Calculated properties

Compound	Symmetry	System	Functional	Remark	Result
Ba2SrMn2O8	R-3m	-1.5% biaxial strain in the (0001) plane	r²SCAN+rVV10	-	volume 14.5 Å³ per atom
Cu2ZnPbO4	C2/m	-	GGA-PBEsol	-	bulk modulus 114 GPa
ZnMg4S2TeSe2	Cm, #8	-	BEEF-vdW	-	formation energy -1.15 eV per atom
ZnNiLa2	R3m, #160	-	HSE	doubtful: it relaxed to a cell whose proportions differ from the given one's by over 8%	computed band gap 0.00 eV